Calculated properties

| Crystal | Space group | Functional | Result |
|---|---|---|---|
| RbP3O8 | P-3 | r²SCAN | energy above hull 0.0 meV/atom; cohesive energy 5.06 eV/atom; density 3.26 g/cm³ |
| C9H13NOS2 | P21/m | r²SCAN+rVV10 shifted to the HSE06 gap | refractive index at 589 nm (along b) 1.65; refractive index at 589 nm (at 16° from c) 1.84; refractive index at 589 nm (at 34° from a) 2.03 |
| AlSiPo | R-3m | r²SCAN+rVV10 | electron density of states mass 1.9 m_e; effective density of conduction states at 300 K 6.5e+19 per cm³; distance to the next conduction band 0.02 eV; hole mass 0.30 m_e; hole density of states mass 0.46 m_e; effective density of valence states at 300 K 7.8e+18 per cm³ |
| Ca2NbPt4Ge3 | P-4m2 | r²SCAN | interband ε2 (3 eV) 9.7; interband ε2 (5 eV) 9.3 |
| zircon-type dysprosium orthoarsenate | - | r²SCAN shifted to the HSE06 gap | refractive index at long wavelengths 1.79; electronic permittivity 3.21; refractive index at 589 nm 1.81; birefringence at long wavelengths 0.090; birefringence at 589 nm 0.093; Abbe number 58 |
| SrAgP2O7 | P2_1/c | r²SCAN | volume 13.3 Å³ per atom |
| RbVWO6 | P312 | HSE | computed least direct gap 3.36 eV; computed band gap with spin-orbit coupling 3.06 eV; computed least direct gap with spin-orbit coupling 3.30 eV |
| BaPd2Sb | Pmmn | r²SCAN+rVV10 | states at the Fermi level 0.43 per eV per atom |
| Cs3ICl2 | P-3m1 | r²SCAN+rVV10 | mean electron effective mass 0.40 electron masses |
| Ba3In2Te6 | C2/c | r²SCAN+rVV10 | electron mass (along b) 0.44 m_e; electron mass (at 15° from [101]) 0.70 m_e; electron mass (at 14° from [10−1]) 3.7 m_e |
| Rb3Ba2USe6 | C2/m | r²SCAN+rVV10 | sizes of spin moments (with spin-orbit coupling, U) 1.22 μB |
| C10H10BCl3CuF4N2S2 | P-1 | r²SCAN+rVV10 shifted to the HSE06 gap | refractive index at long wavelengths 1.77; electronic permittivity 3.15; refractive index at 589 nm 1.82; birefringence at long wavelengths 0.188; birefringence at 589 nm 0.214; Abbe number 18 |